Calculated properties

According to LAK on r2SCAN geometries, an O atom (bonded to 2 Ga and 1 Zn at 1.83 to 2.01 Å) in amorphous Ga-Zn mixed oxide with a molar Ga-to-Zn ratio of 1:1 (quenched structure 6, no defects) (remark: such values missed their lab check; a learned potential made the glass; the sign means little, as η is near 1) has an electric quadrupole coupling constant C_Q of the O-17 nucleus of 4.40 MHz.
According to r2SCAN+rVV10, a polar Pca2_1 Hf0.5Zr0.5O2(001) slab between the Ti faces of two TiN(111) electrodes shorted together (8 cation planes thick, ordered alloy, rock-salt TiN strained to fit the film, abrupt single-domain model, polarization counted from cubic fluorite, with 1/6 O removed for each outermost cation at its top interface) (remark: not checked against measurements; a band edge is near the Fermi level in r2SCAN+rVV10, so carriers may spill into the film; electrons in the film probably pin an interface's barrier) has an interface-averaged electron Schottky barrier in the up-polarized state minus that in the down-polarized state of -0.07 eV.
At the transition-state theory with Eckart tunneling on r2SCAN-D4//ωB97X-D3(BJ) level, the gas-phase protolysis WO(CH3O)Cl3 + CH3OH → WO(CH3O)2Cl2 + HCl (remark: the same calculation in ωB97M-V missed its lab check on rates; overstated, as the saddle lies below the reactants) shows a log₁₀ of the rate coefficient in cm³ molecule⁻¹ s⁻¹ at 100 °C in the high-pressure limit of -12.4, a log₁₀ of the rate coefficient in cm³ molecule⁻¹ s⁻¹ at 200 °C in the high-pressure limit of -12.9, a log₁₀ of the rate coefficient in cm³ molecule⁻¹ s⁻¹ at 300 °C in the high-pressure limit of -13.1 and a log₁₀ of the rate coefficient in cm³ molecule⁻¹ s⁻¹ at 400 °C in the high-pressure limit of -13.3.
According to transition-state theory with Eckart tunneling on ωB97M-V//ωB97X-D3(BJ), the gas-phase protolysis WHCp2I + HI → WCp2I2 + H2 (remark: this method missed its lab check on rates) has a log₁₀ of the rate coefficient in cm³ molecule⁻¹ s⁻¹ at 100 °C in the high-pressure limit of -29.4, a log₁₀ of the rate coefficient in cm³ molecule⁻¹ s⁻¹ at 200 °C in the high-pressure limit of -25.9, a log₁₀ of the rate coefficient in cm³ molecule⁻¹ s⁻¹ at 300 °C in the high-pressure limit of -23.6 and a log₁₀ of the rate coefficient in cm³ molecule⁻¹ s⁻¹ at 400 °C in the high-pressure limit of -21.9.
At the harmonic transition-state theory on optB88-vdW//rev-vdW-DF2 level, N2H4* → NH2NH* + H* on Ru(0001) precovered with 2.9 CH2CHCH2/nm² (1.02 nm² of surface per periodic cell) (remark: the same calculation in rev-vdW-DF2 missed its lab check on clean surfaces' barriers; any barrier to entering the layer is left out) shows a log10 of the unblocked reaction probability per gas-surface encounter at 300 °C (no blocking by the layer) of -0.1.
According to r2SCAN+rVV10//rev-vdW-DF2, the dissociation SiH3Cl* → SiH3* + Cl* on the mixed Ru/Si-terminated RuSi(110) surface (CsCl structure) precovered with 16.5 Ru atoms per nm² (0.97 nm² of surface per periodic cell) (remark: the same calculation in rev-vdW-DF2 missed its lab check on clean surfaces' barriers; the surface itself rearranges; the program warned about an electronic state; may include the slab's own magnetism; only an estimate, as no saddle converged; a reactant or product has no intact minimum) has a reverse reaction barrier with respect to separately adsorbed products of 3.78 eV.
According to DFT (PBEsol), Cl randomly substituted for Al in Al2Cu [No. 140] (Al-site fraction 9%, overall site fraction 6.2/100) (remark: the lattice partly rebuilt itself on relaxing) has a typical Cl–Cl nearest-neighbor distance of 3.33 Å, a typical nearest-neighbor distance from Cl to Cu of 2.62 Å, a typical nearest-neighbor distance from Cl to Al of 2.39 Å, a typical Cu–Cu nearest-neighbor distance of 2.43 Å, a typical nearest-neighbor distance from Cu to Al of 2.48 Å and a typical Al–Al nearest-neighbor distance of 2.72 Å.
At the RPBE on r2SCAN+rVV10 geometries level, a shorted metal-ferroelectric-metal structure of Pca2_1 Hf0.5Zr0.5O2(001) with Mo(110) as top and bottom electrodes (8 cation planes thick, ordered alloy, bcc Mo strained to fit the film, abrupt single-domain model, polarization counted from cubic fluorite, with Zr in place of all the outermost cations at its top interface, at the top electrode) (remark: the same calculation in r2SCAN+rVV10 missed its lab check; includes any change in the interface's bonding) shows a change in electron Schottky barrier height on polarization reversal (P away from minus toward the electrode) of -0.37 eV.
According to LC-ωPBE-D3(BJ)/SMD//B3LYP-D4 with no outer waters, the aqueous conversion of [Hg(C3H2O4)2(H2O)]²⁻ (distorted seesaw, singlet, ligand bound by 3 carboxyl O) to [Hg(C3H2O4)2]²⁻ (tetrahedral, singlet, ligand bound by 4 carboxyl O) (balanced by liquid water; ligand, in any protonation state: malonate) (remark: not checked against measurements) has a ΔG° at 25 °C of -2.9 kJ/mol.
At the TASK level, an O vacancy with added H near the interface of amorphous HfO2 on amorphous Al2O3 (1.9 Å into the amorphous Al2O3 from interface 1) (remark: one site in one model; the passivant doesn't stay bonded at the defect; the same calculation in HSE06 missed its lab check) shows a (+3/+1) charge transition level above the a-HfO2 VBM of 2.29 eV.
At the r2SCAN+rVV10 level, the band of the bend of OH bonded to Ga and Si (one mode per cell) at the reacting site before the step Ga-O-H* + HfCl4 → Ga-O-HfCl3* + HCl (earlier: GaMe3 binds at O-H and loses Me as CH4, then H2O replaces the grafted group's Me with OH, releasing CH4 (twice)) on low-cristobalite SiO2(101) (single-silanol coverage: 4.9 nm⁻²) (cell covering 1.6 square nanometres) shows a relative weight of the specified vibration in the band of 72 %.
According to r2SCAN-D4//ωB97X-D3(BJ), the protolytic elimination of HCl from Zr(CH3O)2Cl2 + CH3OH to form Zr(CH3O)3Cl in the gas phase (remark: the same calculation in ωB97M-V missed its lab check on activation energies; the saddle lies below the separated products) has a 298 K activation enthalpy for the singlet channel measured from the separated-reactant asymptote of 1.4 kJ/mol.